Computed values

Formula  Method  Remark  Result
ScNiSi on 4H-SiC(0001)  r²SCAN with HSE06 band edges  this method failed its lab check  electron barrier 1.11 eV; hole barrier 2.03 eV
SrSi–O-terminated diamond(110) interface  r²SCAN with HSE06 band edges  this method failed its lab check  electron barrier 1.55 eV; hole barrier 3.74 eV
monolayer HfSe2 on HfN(100)  r²SCAN+rVV10 with HSE06 band edges  this method failed a lab check: a barrier's change between two contacts, against spectra  electron barrier 0.129 eV; hole barrier 1.007 eV
InAlAs₂ covered by a-Er₀.₆Sc₀.₄O₁.₅  r²SCAN with hybrid band edges  a learned potential made the glass; this method failed its lab check; 4f levels left out  electron barrier 1.791 eV; hole barrier 2.616 eV
WIr₃–ZnO(0001) interface  r²SCAN with HSE06 band edges  this method failed its lab check  electron barrier -0.54 eV; hole barrier 3.04 eV
AuSn on AlGaAs2(110)  r²SCAN with HSE06 band edges  this method failed its lab check  electron barrier 1.05 eV; hole barrier 0.69 eV
Ta(110)/ThO₂(110)  r²SCAN+rVV10 with HSE06 band edges  -  electron barrier 1.96 eV
Pm-3m NdHg(110) on P42/mnm MgF2(110)  r²SCAN+rVV10 with HSE06 band edges  this method failed a lab check: a barrier's change between two metals on one substrate; 4f levels left out  electron barrier 2.04 eV; hole barrier 7.59 eV